DFT results

According to HSE06, Hf2TiS3Se3 [#156] has a calculated energy band gap of 0.92 eV.
According to OFR2, Be4Te3O [#215] (remark: doubtful: the gap is so narrow that the bands may be crossed or inverted) has a calculated energy band gap of 0.03 eV.
According to r2SCAN, LiBa2AgAs2 [#187] has a calculated energy band gap of 0.80 eV.
According to r2SCAN+rVV10, Zr4In2BN [#164] has a calculated energy band gap of 0.00 eV.
At the HSE06 level, SrYNO [#123] shows a calculated energy band gap of 1.56 eV.
At the HSE06 level, Ca2SSe [#160] (on the lattice of Sr2SSe) shows a calculated energy band gap of 3.19 eV.
At the HSE06 level, AlBNP [#156] (+1.5% biaxial strain in the (0001) plane, other dimensions held) shows a calculated energy band gap of 2.18 eV.
At the PBEsol0 level, CsSe [P-6m2] shows a calculated energy band gap of 2.41 eV.
At the optB88-vdW level, ScNbSi [P4/nmm] shows a calculated energy band gap of 0.00 eV.
According to HISS+SOC, AgLaSn [P4/nmm] has a calculated energy band gap of 0.00 eV.
According to EV93, Lu2Ge2O7 [C2/m] (on the lattice of Sc2Ge2O7) has a calculated energy band gap of 4.82 eV.
According to r2SCAN, W6Ge2P [#189] has a calculated energy band gap of 0.00 eV.
According to BLYP, Sr4Sb2O [#107] has a calculated energy band gap of 1.14 eV.
According to HSE06, CdHgZnS3 [#156] has a calculated energy band gap of 1.55 eV.
According to LDA, NaInTe2 [#5] has a calculated energy band gap of 0.47 eV.
According to PBEsol, HfMoN2 [Pmmn] has a calculated energy band gap of 0.00 eV.